Calculated properties

MACE-MPA-0 (machine-learned potential) run on Ni2AuCu8 in C2/m finished: shear modulus (Hill average) = 52.93 GPa, Young's modulus (Hill average) = 141.5 GPa, Poisson's ratio (Hill average) = 0.336, longitudinal speed of sound in a polycrystal = 4.623 km/s, transverse speed of sound in a polycrystal = 2.296 km/s, elastic Debye temperature = 331.7 K
PBEsol run on Zr4TaNb3N8 in Amm2, orthorhombic, Va_N (q = 0) defect (next to 1 Nb, 1 Ta and 4 Zr), 32-atom cell, from the pure elements finished: defect formation energy = 3.21 eV
PBEsol run on AlCo7Si8 in P1, triclinic, far pair finished: interaction energy of the pair (negative for attraction) = 0.372 eV
mBJ run on SnSi2 in Pm, Sb substituting for Sn (site 3 of 4), 1 in 8 finished: calculated widest gap near the Fermi level = 0.297 eV, calculated gap between filled and empty levels = 0.000 eV